Simulation summary

HSE06 predicts that B_i near the a-Al2O3/a-InGa3Zn2O8 interface (1.4 Å into the amorphous InGa3Zn2O8 from interface 2, bonded to 4 O at charge +3, bonded to 1 Ga + 2 O at charge +1) (remark: one site in one model; shallow levels aren't counted; includes a wider rearrangement of the stack; its depth differs with its charge) has a stable charge across the gap of amorphous InGa3Zn2O8 of 3 e.
HSE06 gives Ge on Ga's site near the interface of amorphous HfO2 on amorphous InGa3Zn2O8 (0.6 Å into the amorphous InGa3Zn2O8 from interface 2, at a site bonded to 4 O) (remark: one site in one model; shallow levels aren't counted; includes a wider rearrangement of the stack) a stable charge across the gap of amorphous InGa3Zn2O8 of 1 e.